Calculations on ordered Sn0.5Si0.5O2 [Cmmm, No. 65] ((001) in-plane biaxial strain of -1%) with DFT (PBE) yield a computed energy gap of 2.31 eV.

Calculations on scandium tantalate [P-4m2, No. 115] (at the lattice parameters of YTaO4) with PW91 yield a computed energy gap of 2.58 eV.

Calculations on Ga2 In1 N7 Sc2 Y2 [Imm2, No. 44] with DFT (LDA) yield a computed energy gap of 1.00 eV.

Calculations on yttrium scandium gallium nitride (YSc2Ga3N6) [Cm, No. 8] with DFT (PBE) yield a computed energy gap of 1.46 eV.

Calculations on a sheet of SnBiSbSe4 with DFT (PBEsol) yield a computed energy gap of 0.45 eV.

Calculations on titanium tungsten germanide (Ti3WGe8) [Amm2, No. 38] with SCAN yield a computed energy gap of 0.00 eV.

Calculations on yellow-phase cesium lead iodide with PBE0@PBE (remark: doubtful: the k-mesh, or the interpolation on it, may be too coarse) yield a computed energy gap of 3.86 eV.

With HSE03, we obtain for arsenic pentaselenide [Fdd2, No. 43] (at the lattice parameters of P2Se5) a computed energy gap of 0.88 eV.

With r2SCAN+D3(BJ), we obtain for Mo3 Re1 S4 Se4 [Pm, No. 6] ((001) in-plane biaxial strain of -1.2%) a computed energy gap of 0.00 eV.

With GW (G₀W₀@PBEsol), we obtain for Ba1 Hf1 O6 Sr1 Ti1 [I-4, No. 82] ((110) in-plane biaxial strain of +2%) a computed energy gap of 4.20 eV.

Calculations on delta′-niobium nitride [P63/mmc, No. 194] ((0001) in-plane biaxial strain of +0.8%) with DFT (PBEsol) yield a computed energy gap of 0.00 eV. As measured, unstrained NbN (phase not stated) has a band gap of 0 eV (a metal, no gap).

With HSE06@PBE, we obtain for lead tin oxide (PbSnO2) [P4/nmm, No. 129] ((001) in-plane biaxial strain of +1.6%) a computed energy gap of 1.48 eV.

Calculations on the Cs-Y-Ag compound CsYAg8 [C2/m, No. 12] with DFT (PBEsol) yield a computed energy gap of 0.00 eV.

Calculations on a 2D form of cadmium bromide (at the lattice parameters of CdCl2) with HSE06@PBE yield a computed energy gap of 4.34 eV.

Calculations on Bi1 Ge1 Sb1 Te4 [R-3m, No. 166] (uniaxial [1-100] strain of -1%) with rVV10 yield a computed energy gap of 0.39 eV. When unstrained Bi1 Ge1 Sb1 Te4 (trigonal, R-3m) is measured, the band gap is 0.2 eV.

Calculations on PZT 50/50 [Pmm2, No. 25] (+1.12% [100]/[001] shear strain) with mBJ yield a computed energy gap of 3.10 eV.

Calculations on As6 Ga7 P1 [R3m, No. 160] ((0001) in-plane biaxial strain of -2.4%) with DFT (PBE) yield a computed energy gap of 0.44 eV.

Calculations on titanium niobium molybdenum nitride (TiNb2MoN4) [P-3m1, No. 164] ((0001) in-plane biaxial strain of -1.5%) with rev-vdW-DF2 yield a computed energy gap of 0.00 eV.

With hybrid DFT (HSE06), we obtain for ordered HgSe0.25Te0.75 [R3m, No. 160] (uniaxial [0001] strain of +0.5%) a computed energy gap of 0.00 eV.

With HSE06@PBE, we obtain for ordered Mg0.875Zn0.125O [P2/m, No. 10] ((010) in-plane biaxial strain of +3%) a computed energy gap of 4.92 eV.

Calculations on Ge5 Se2 Sn1 Te4 [Cm, No. 8] (uniaxial [001] strain of +2%) with HSE06@PBE yield a computed energy gap of 0.68 eV.

With DFT (PBE), we obtain for barium strontium niobium oxide (Ba3SrNb2O9) [P-3m1, No. 164] (+2% [0001] uniaxial strain, lateral dimensions fixed) a computed energy gap of 2.98 eV.

With PBE0@PBE, we obtain for Bi2TaNbO8 [Pm] (+3% uniaxial strain along [100], other dimensions held) a computed energy gap of 4.21 eV.

With HSEsol, we obtain for CaNiSi2O6 clinopyroxene a computed energy gap of 5.52 eV.